Simulation summary

compound & symmetry & functional & atomic volume [Å^3/atom] \\
\hline
Pr$_2$B$_4$O$_8$ICl & P1 & r2SCAN+rVV10 & 14.3 \\